## Au2RhY (100) surface [#139], 8.0-Å-thick slab
HSE06 results
work function φ: 3.9 eV

## Pd3Pt3S11Cl [#8], dopants close together
r2SCAN results
remark: doubtful: it includes the strain energy of another functional's geometry
pair interaction energy E_int (negative values indicate attraction): 0.158 eV

## ZnAuTi4C2 [#187], Al-on-Zn substitution (Al_{Zn}), on 1 of 4 sublattice sites
PBEsol results
density of states within about 0.4 eV of the Fermi energy: 0.687 states/eV per atom

## Cd2KCsP2 (11-20) surface [#164], 8.8-Å-thick slab
HLE17 results
VBM depth below vacuum: 4.3 eV